Relaxed structures from a DFT study of interstitial Na at the Cd core of the Frank partial of interstitial type in CdTe (F-43m)

They can include metastable forms and reference structures, such as a clean host or a free molecule. Learned potentials proposed many of the starting structures, and made any amorphous part.

The defect in the dipole's cell (Cd312NaTe312, charge +2, net moment 1 μB), relaxed in r2SCAN:
625
Lattice="24.1519 -24.6526 0.0031 23.9229 24.6526 -0.1369 0 0 18.5481" pbc="T T T"
Te 33.371 -8.479 -0.068
Cd 28.027 -7.123 -0.059
Cd 38.888 -4.637 -0.063
Te 22.616 -0.448 -0.06
Te 25.312 3.312 -0.079
Cd 28.028 4.231 -0.089
Cd 19.744 4.263 -0.052
Te 19.866 7.148 -0.075
Te 28.05 7.084 -0.094
Te 36.009 7.794 -0.112
Cd 22.59 8.014 -0.086
Cd 30.72 8.1 -0.096
Cd 38.504 9.264 -0.11
Te 22.677 10.866 -0.096
Te 30.768 10.968 -0.104
Cd 25.37 11.792 -0.101
Cd 17.414 12.212 -0.085
Cd 33.298 12.315 -0.1
Te 25.421 14.634 -0.11
Cd 28.083 15.625 -0.111
Te 28.083 18.461 -0.12
Cd 25.491 -22.226 -0.007
Te 25.309 -19.405 -0.008
Cd 27.948 -18.43 -0.015
Te 20.009 -15.7 -0.003
Te 27.941 -15.613 -0.021
Cd 30.632 -14.759 -0.024
Cd 22.648 -14.654 -0.017
Te 14.688 -12.553 0.031
Te 30.641 -11.94 -0.038
Te 22.632 -11.826 -0.02
Cd 17.252 -11.265 0.004
Cd 33.409 -11.339 -0.049
Cd 25.302 -10.855 -0.034
Te 9.511 -9.504 0.023
Te 17.356 -8.421 0
Cd 12.055 -8.173 0.041
Te 25.327 -8.015 -0.044
Cd 19.929 -7.165 -0.023
Cd 6.774 -5.111 0.033
Te 19.959 -4.304 -0.027
Cd 22.629 -3.306 -0.048
Te 6.726 -2.292 0.015
Te 38.928 -1.796 0.009
Cd 4.069 -1.397 0.006
Cd 17.052 0.315 -0.039
Te 17.02 3.332 0.008
Te 11.866 8.571 0.018
Cd 14.704 8.785 -0.048
Te 12.227 -5.349 0.064
Cd 11.833 5.813 0.3
Te 8.105 1.552 2.019
Cd 13.672 -1.038 2.094
Te 37.431 -9.029 2.219
Te 40.236 -5.741 2.188
Cd 43.013 -5.198 2.208
Te 16.005 -4.688 2.24
Te 32.041 -4.568 2.232
Cd 34.8 -3.989 2.19
Te 43.245 -2.385 2.201
Cd 40.714 -1.338 2.219
Cd 8.074 -1.245 2.24
Te 34.599 -1.014 2.154
Te 26.748 -0.466 2.238
Cd 29.464 0.432 2.223
Te 40.497 1.449 2.175
Cd 5.407 2.393 2.192
Cd 45.554 2.404 2.166
Te 29.45 3.293 2.226
Te 12.868 4.118 2.234
Cd 23.901 4.229 2.244
Cd 32.143 4.264 2.223
Te 37.42 4.469 2.222
Cd 39.982 5.764 2.209
Te 23.963 7.08 2.232
Te 32.122 7.157 2.211
Cd 26.665 8.016 2.222
Cd 18.594 8.232 2.244
Cd 34.59 8.636 2.191
Te 26.731 10.864 2.215
Te 18.642 11.095 2.232
Te 34.707 11.481 2.199
Cd 21.375 11.864 2.224
Cd 29.395 11.887 2.21
Cd 13.347 12.747 2.237
Te 21.414 14.704 2.212
Te 29.459 14.737 2.203
Cd 24.108 15.599 2.209
Cd 32.046 15.949 2.206
Cd 16.08 16.071 2.208
Te 24.111 18.433 2.195
Cd 26.769 19.41 2.198
Cd 24.148 23.222 2.189
Te 24.246 -23.261 2.291
Te 21.397 -19.443 2.315
Cd 24.03 -18.425 2.311
Te 16.014 -16.08 2.347
Te 31.935 -15.747 2.284
Te 23.966 -15.603 2.304
Cd 18.614 -14.902 2.325
Cd 26.626 -14.647 2.293
Te 34.694 -12.339 2.296
Te 18.653 -12.074 2.32
Te 26.621 -11.819 2.288
Cd 29.322 -10.967 2.279
Cd 21.265 -10.927 2.3
Te 21.304 -8.081 2.293
Te 29.326 -8.131 2.266
Cd 15.942 -7.544 2.286
Cd 32.073 -7.442 2.252
Cd 23.971 -7.084 2.279
Te 8.23 -5.875 2.324
Te 24.015 -4.234 2.265
Cd 18.555 -3.395 2.292
Cd 26.715 -3.321 2.25
Te 2.857 -2.407 2.34
Cd 37.401 -0.867 2.292
Te 18.504 -0.509 2.284
Cd 21.202 0.477 2.255
Te 21.166 3.339 2.263
Cd 15.654 4.596 2.251
Te 5.065 5.204 2.285
Cd 7.711 6.096 2.287
Te 15.844 7.518 2.257
Cd 13.294 -11.768 2.351
Te 13.431 -8.932 2.373
Cd 10.805 -4.61 2.377
Cd 10.547 9.486 2.368
Te 10.883 -1.773 2.475
Cd 37.828 1.885 3.153
Cd 11.789 5.477 4.444
Cd 36.139 -7.971 4.544
Te 36.095 -5.078 4.511
Cd 38.926 -4.845 4.529
Te 39.056 -2.016 4.509
Cd 44.456 -1.409 4.548
Cd 33.523 0.381 4.488
Te 4.043 1.436 4.496
Te 44.387 1.393 4.518
Cd 41.781 2.355 4.489
Te 33.585 3.31 4.543
Cd 28.035 4.236 4.542
Cd 35.903 5.058 4.537
Te 41.415 5.118 4.537
Te 28.053 7.088 4.537
Te 35.976 7.905 4.541
Cd 30.725 8.106 4.521
Cd 38.502 9.277 4.53
Te 22.682 10.867 4.542
Te 30.771 10.972 4.524
Cd 25.375 11.796 4.532
Cd 17.378 12.181 4.544
Cd 33.309 12.304 4.512
Te 25.432 14.64 4.524
Te 17.365 15.025 4.525
Cd 28.096 15.635 4.52
Cd 20.124 15.683 4.535
Te 20.147 18.508 4.528
Te 28.114 18.474 4.505
Cd 22.835 19.403 4.523
Te 22.91 22.233 4.523
Cd 25.555 -22.241 4.562
Te 25.312 -19.42 4.621
Cd 20.123 -18.499 4.646
Cd 27.953 -18.448 4.607
Te 20.021 -15.697 4.644
Te 27.931 -15.628 4.605
Cd 30.617 -14.773 4.585
Cd 22.656 -14.646 4.626
Te 30.63 -11.952 4.596
Te 22.633 -11.818 4.622
Cd 33.391 -11.326 4.616
Cd 17.253 -11.231 4.628
Cd 25.304 -10.852 4.609
Te 33.357 -8.479 4.581
Te 17.338 -8.388 4.606
Te 25.328 -8.012 4.6
Cd 19.927 -7.174 4.611
Cd 28.029 -7.121 4.589
Cd 6.805 -5.081 4.618
Te 19.968 -4.314 4.592
Te 28.076 -4.268 4.576
Cd 14.691 -3.941 4.632
Cd 30.806 -3.455 4.561
Cd 22.635 -3.304 4.582
Te 6.85 -2.252 4.584
Cd 4.17 -1.383 4.629
Te 30.836 -0.56 4.558
Te 22.624 -0.447 4.565
Cd 17.104 0.414 4.61
Cd 25.337 0.463 4.553
Cd 8.992 2.358 4.55
Te 25.32 3.315 4.559
Te 16.974 3.372 4.569
Cd 19.725 4.263 4.572
Te 8.984 5.164 4.61
Te 19.864 7.148 4.563
Cd 22.59 8.014 4.551
Te 11.847 8.325 4.619
Cd 14.652 8.745 4.559
Te 14.602 11.616 4.558
Te 14.702 -12.543 4.661
Te 9.512 -9.509 4.66
Cd 12.031 -8.127 4.687
Te 14.594 -1.082 4.68
Te 12.142 -5.295 4.763
Te 11.735 1.76 4.946
Cd 11.565 -1.099 5.099
Cd 37.094 0.204 5.237
Te 40.238 -5.797 6.847
Cd 43.006 -5.188 6.848
Cd 34.895 -3.954 6.848
Te 43.126 -2.371 6.832
Te 7.7 1.391 6.816
Cd 45.661 2.407 6.813
Cd 32.135 4.297 6.842
Te 32.107 7.184 6.849
Cd 34.556 8.687 6.848
Te 34.692 11.522 6.845
Cd 29.396 11.888 6.84
Te 29.453 14.738 6.841
Cd 24.113 15.591 6.844
Cd 32.034 15.959 6.832
Te 24.136 18.425 6.835
Cd 26.796 19.409 6.827
Cd 24.195 23.238 6.825
Te 24.357 -23.244 6.92
Te 29.215 -19.407 6.939
Cd 24.045 -18.424 6.943
Te 31.914 -15.713 6.917
Te 23.981 -15.601 6.941
Cd 26.644 -14.647 6.93
Te 34.694 -12.398 6.911
Te 26.632 -11.817 6.925
Cd 29.331 -10.958 6.916
Cd 21.268 -10.916 6.943
Te 37.426 -9.059 6.863
Te 21.301 -8.072 6.933
Te 29.349 -8.116 6.905
Cd 32.093 -7.398 6.9
Cd 23.969 -7.076 6.918
Te 16.091 -4.751 6.935
Te 32.114 -4.522 6.872
Te 24.008 -4.226 6.908
Cd 18.602 -3.377 6.911
Cd 26.709 -3.316 6.894
Te 2.902 -2.404 6.94
Cd 40.552 -1.34 6.905
Te 34.854 -0.967 6.867
Te 18.546 -0.499 6.907
Te 26.731 -0.46 6.882
Cd 29.438 0.447 6.863
Cd 21.23 0.486 6.883
Te 40.577 1.437 6.865
Cd 5.097 2.437 6.901
Te 21.158 3.348 6.89
Te 29.45 3.305 6.863
Cd 23.892 4.234 6.872
Te 37.419 4.638 6.912
Cd 40.025 5.816 6.878
Cd 7.723 6.147 6.917
Te 23.965 7.084 6.868
Te 15.82 7.506 6.894
Cd 26.666 8.022 6.851
Cd 18.589 8.229 6.88
Cd 10.546 9.407 6.911
Te 26.73 10.868 6.851
Te 18.633 11.09 6.864
Cd 21.372 11.856 6.86
Cd 13.339 12.723 6.881
Te 21.416 14.697 6.854
Cd 16.081 16.022 6.854
Te 21.417 -19.447 6.965
Te 16.027 -16.037 6.993
Cd 18.628 -14.869 6.96
Te 18.649 -12.044 6.952
Cd 13.295 -11.768 6.972
Te 13.441 -8.939 6.985
Cd 15.972 -7.6 6.954
Te 8.169 -5.865 6.966
Cd 8.089 -1.423 6.973
Cd 15.914 4.551 6.958
Cd 10.697 -4.531 7.093
Te 12.989 4.738 7.099
Cd 37.843 1.94 7.352
Te 10.764 -1.764 7.613
Te 12.041 2.152 7.651
Te 14.535 -0.908 8.82
Cd 9.243 2.52 8.818
Cd 36.811 -0.213 9.013
Te 38.985 -2.05 9.125
Cd 33.474 0.468 9.147
Te 44.459 1.371 9.143
Te 22.909 22.235 9.134
Te 30.628 -11.952 9.238
Cd 33.395 -11.365 9.23
Cd 25.309 -10.848 9.244
Te 33.351 -8.506 9.212
Te 25.336 -8.008 9.233
Cd 36.13 -8.009 9.19
Cd 28.035 -7.112 9.222
Te 36.079 -5.117 9.172
Cd 38.896 -4.875 9.162
Te 19.96 -4.298 9.248
Te 28.096 -4.257 9.206
Cd 14.662 -3.752 9.16
Cd 30.833 -3.457 9.197
Cd 22.63 -3.301 9.23
Cd 44.437 -1.44 9.15
Te 30.84 -0.553 9.18
Te 22.61 -0.444 9.214
Cd 17.051 0.319 9.233
Cd 25.321 0.468 9.2
Cd 41.853 2.29 9.22
Te 25.308 3.319 9.191
Te 33.573 3.373 9.178
Cd 28.02 4.245 9.173
Cd 19.743 4.268 9.221
Te 41.439 5.064 9.182
Cd 35.872 5.151 9.229
Te 9.064 5.26 9.226
Te 28.041 7.095 9.174
Te 19.865 7.153 9.2
Cd 22.59 8.017 9.186
Te 35.956 7.974 9.198
Cd 30.707 8.119 9.16
Cd 14.701 8.777 9.227
Cd 38.5 9.318 9.166
Te 22.677 10.869 9.182
Te 30.765 10.983 9.163
Te 14.638 11.651 9.2
Cd 25.372 11.792 9.172
Cd 17.415 12.195 9.192
Cd 33.291 12.335 9.156
Te 25.422 14.634 9.169
Te 17.385 15.033 9.177
Cd 28.087 15.621 9.163
Cd 20.139 15.704 9.173
Te 20.152 18.528 9.167
Te 28.087 18.458 9.16
Cd 22.848 19.405 9.151
Cd 25.501 -22.227 9.293
Te 25.305 -19.408 9.271
Cd 20.127 -18.502 9.291
Cd 27.944 -18.436 9.261
Te 20.024 -15.7 9.275
Te 27.935 -15.618 9.256
Cd 30.625 -14.771 9.253
Cd 22.661 -14.651 9.26
Te 14.687 -12.508 9.307
Te 22.64 -11.822 9.256
Cd 17.258 -11.245 9.282
Te 9.508 -9.485 9.289
Te 17.358 -8.405 9.276
Cd 12.054 -8.163 9.309
Cd 19.933 -7.157 9.254
Te 12.225 -5.34 9.335
Cd 6.78 -5.118 9.306
Te 6.732 -2.298 9.296
Cd 4.075 -1.401 9.3
Te 3.972 1.419 9.259
Te 17.02 3.335 9.281
Te 11.863 8.563 9.293
Cd 11.83 5.806 9.573
Cd 37.888 2.029 10.32
Te 8.111 1.551 11.298
Cd 40.468 -1.403 11.45
Cd 13.679 -1.036 11.371
Te 34.975 -0.889 11.396
Te 37.431 -9.048 11.516
Te 29.363 -8.094 11.54
Cd 32.111 -7.373 11.525
Te 40.234 -5.789 11.486
Cd 42.999 -5.157 11.481
Te 16.002 -4.678 11.514
Te 32.144 -4.494 11.512
Te 24.024 -4.229 11.54
Cd 34.921 -3.859 11.47
Cd 26.725 -3.316 11.528
Te 43.092 -2.341 11.456
Cd 8.082 -1.247 11.517
Te 26.738 -0.459 11.511
Cd 21.197 0.482 11.528
Cd 29.442 0.457 11.492
Te 40.413 1.398 11.459
Cd 5.415 2.394 11.475
Cd 45.583 2.4 11.505
Te 21.164 3.343 11.536
Te 29.432 3.314 11.493
Te 12.869 4.116 11.51
Cd 23.897 4.233 11.515
Cd 32.108 4.316 11.487
Cd 15.655 4.597 11.526
Cd 40.002 5.792 11.478
Te 23.962 7.084 11.506
Te 32.09 7.202 11.489
Te 15.846 7.519 11.534
Cd 26.663 8.022 11.497
Cd 18.595 8.236 11.522
Cd 34.513 8.735 11.494
Te 26.733 10.868 11.49
Te 18.64 11.1 11.518
Te 34.676 11.561 11.492
Cd 21.375 11.867 11.503
Cd 29.398 11.889 11.486
Cd 13.344 12.731 11.519
Te 21.411 14.708 11.499
Te 29.464 14.739 11.479
Cd 24.108 15.597 11.489
Cd 32.051 15.948 11.485
Cd 16.087 16.033 11.498
Te 24.112 18.431 11.485
Cd 26.771 19.406 11.478
Cd 24.131 23.215 11.482
Te 24.27 -23.265 11.599
Te 21.418 -19.447 11.613
Cd 24.045 -18.416 11.595
Te 16.023 -16.06 11.606
Te 31.933 -15.749 11.56
Te 23.975 -15.595 11.585
Cd 18.629 -14.892 11.596
Cd 26.634 -14.631 11.569
Te 34.691 -12.347 11.574
Te 18.66 -12.065 11.594
Te 26.637 -11.802 11.564
Cd 13.286 -11.738 11.628
Cd 21.274 -10.921 11.575
Cd 29.337 -10.934 11.554
Te 21.31 -8.076 11.568
Cd 15.941 -7.533 11.562
Cd 23.978 -7.079 11.556
Te 8.235 -5.875 11.601
Cd 18.553 -3.39 11.567
Te 2.844 -2.41 11.625
Te 18.5 -0.505 11.558
Te 37.415 4.521 11.579
Te 5.066 5.204 11.561
Cd 7.712 6.094 11.561
Cd 10.545 9.479 11.644
Te 13.424 -8.907 11.651
Cd 10.809 -4.609 11.654
Te 10.89 -1.771 11.754
Cd 36.965 -0.173 13.438
Cd 11.793 5.48 13.719
Cd 36.129 -7.949 13.822
Te 36.067 -5.052 13.811
Cd 38.89 -4.867 13.803
Te 28.099 -4.256 13.846
Cd 30.832 -3.439 13.829
Te 39.039 -2.05 13.804
Cd 44.351 -1.429 13.806
Te 30.849 -0.543 13.79
Te 22.616 -0.448 13.837
Cd 33.531 0.389 13.841
Cd 25.325 0.465 13.826
Te 4.054 1.437 13.781
Te 44.284 1.384 13.786
Cd 41.665 2.331 13.831
Cd 9.003 2.36 13.826
Te 25.31 3.316 13.832
Te 33.542 3.345 13.793
Te 16.975 3.374 13.845
Cd 28.021 4.243 13.82
Cd 19.727 4.265 13.849
Te 41.408 5.109 13.809
Te 19.866 7.15 13.84
Te 28.043 7.093 13.816
Cd 22.592 8.014 13.828
Te 35.963 7.967 13.795
Cd 30.71 8.117 13.82
Cd 14.657 8.748 13.837
Cd 38.526 9.302 13.791
Te 22.685 10.867 13.817
Te 30.765 10.981 13.81
Te 14.606 11.618 13.84
Cd 25.378 11.796 13.81
Cd 17.379 12.196 13.833
Cd 33.294 12.324 13.83
Te 25.436 14.639 13.801
Te 17.357 15.042 13.838
Cd 28.1 15.633 13.798
Cd 20.113 15.707 13.811
Te 20.12 18.536 13.808
Te 28.12 18.473 13.783
Cd 22.815 19.413 13.8
Te 22.83 22.247 13.791
Cd 25.571 -22.233 13.864
Te 25.326 -19.414 13.904
Cd 20.121 -18.504 13.93
Cd 27.965 -18.438 13.885
Te 20.018 -15.703 13.919
Te 27.935 -15.618 13.882
Cd 30.62 -14.761 13.859
Cd 22.653 -14.645 13.904
Te 14.698 -12.525 13.931
Te 30.633 -11.94 13.87
Te 22.638 -11.817 13.898
Cd 33.392 -11.312 13.888
Cd 17.256 -11.226 13.9
Cd 25.309 -10.847 13.885
Te 33.353 -8.463 13.854
Te 17.338 -8.384 13.879
Te 25.342 -8.006 13.875
Cd 19.928 -7.174 13.884
Cd 28.043 -7.11 13.863
Cd 6.811 -5.083 13.896
Te 19.966 -4.314 13.865
Cd 14.693 -3.939 13.911
Cd 22.633 -3.304 13.853
Te 6.853 -2.253 13.86
Cd 4.174 -1.383 13.902
Cd 17.107 0.417 13.888
Cd 37.618 2.37 13.944
Te 8.988 5.166 13.884
Cd 35.765 5.181 13.944
Te 11.851 8.327 13.895
Te 9.508 -9.493 13.952
Cd 12.03 -8.122 13.975
Te 12.142 -5.29 14.042
Te 14.598 -1.081 13.958
Te 11.745 1.762 14.226
Cd 11.571 -1.097 14.378
Te 35.009 -0.787 16.02
Te 37.423 -9.034 16.138
Cd 42.957 -5.164 16.121
Te 32.156 -4.465 16.146
Cd 34.917 -3.739 16.106
Te 43.056 -2.339 16.146
Cd 40.514 -1.232 16.078
Te 26.725 -0.465 16.143
Cd 29.436 0.433 16.111
Te 7.712 1.392 16.092
Te 40.216 1.508 16.081
Cd 45.595 2.384 16.073
Te 29.432 3.296 16.132
Cd 32.115 4.282 16.126
Te 37.409 4.322 16.103
Cd 39.897 5.75 16.103
Te 23.966 7.081 16.145
Te 32.11 7.173 16.129
Cd 26.666 8.018 16.139
Te 26.73 10.864 16.131
Te 18.637 11.094 16.144
Te 34.697 11.497 16.137
Cd 21.374 11.862 16.132
Cd 29.393 11.886 16.13
Te 21.417 14.703 16.119
Te 29.453 14.736 16.122
Cd 24.113 15.598 16.116
Cd 32.03 15.965 16.126
Te 24.13 18.434 16.103
Cd 26.792 19.413 16.096
Cd 24.174 23.242 16.064
Te 24.307 -23.239 16.187
Te 21.419 -19.458 16.238
Te 29.227 -19.399 16.215
Cd 24.043 -18.421 16.217
Te 16 -16.089 16.248
Te 31.921 -15.703 16.189
Te 23.981 -15.598 16.217
Cd 18.599 -14.898 16.23
Cd 26.644 -14.639 16.206
Te 34.701 -12.384 16.181
Te 18.639 -12.067 16.221
Te 26.643 -11.807 16.2
Cd 21.256 -10.928 16.214
Cd 29.342 -10.936 16.191
Te 21.297 -8.081 16.204
Te 29.375 -8.093 16.179
Cd 15.971 -7.606 16.23
Cd 32.119 -7.343 16.174
Cd 23.965 -7.082 16.187
Te 8.171 -5.861 16.248
Te 40.185 -5.719 16.177
Te 16.091 -4.757 16.211
Te 24.005 -4.231 16.176
Cd 18.601 -3.38 16.185
Cd 26.706 -3.32 16.158
Te 2.882 -2.399 16.2
Cd 8.095 -1.423 16.246
Te 18.547 -0.501 16.183
Cd 21.23 0.484 16.161
Cd 5.114 2.445 16.178
Te 21.159 3.346 16.166
Cd 23.893 4.231 16.152
Cd 15.917 4.553 16.235
Cd 7.734 6.156 16.191
Te 15.823 7.509 16.17
Cd 18.592 8.232 16.157
Cd 34.571 8.66 16.162
Cd 10.552 9.421 16.184
Cd 13.344 12.746 16.156
Cd 16.068 16.092 16.156
Cd 13.296 -11.781 16.258
Te 13.442 -8.95 16.265
Cd 10.7 -4.53 16.374
Te 12.993 4.743 16.375
Te 10.768 -1.763 16.892
Te 12.05 2.157 16.931
Na 37.42 0.909 17.136
Te 14.537 -0.914 18.094
Cd 9.252 2.524 18.094
Cd 33.532 0.283 18.283
Cd 41.689 2.342 18.306
Cd 36.146 -7.927 18.449
Te 36.082 -5.031 18.412
Cd 14.664 -3.758 18.437
Cd 30.802 -3.447 18.449
Cd 44.457 -1.395 18.401
Te 30.818 -0.56 18.425
Te 44.318 1.405 18.389
Te 33.529 3.258 18.431
Cd 35.84 4.941 18.428
Te 41.389 5.115 18.411
Te 17.386 15.052 18.449
Cd 20.143 15.711 18.438
Te 20.146 18.535 18.417
Cd 22.837 19.419 18.416
Te 22.914 22.251 18.391
Cd 20.098 -18.503 18.54
Te 28.074 -4.271 18.475
Cd 25.332 0.461 18.474
Te 3.963 1.423 18.521
Te 9.068 5.264 18.501
Te 14.64 11.661 18.47
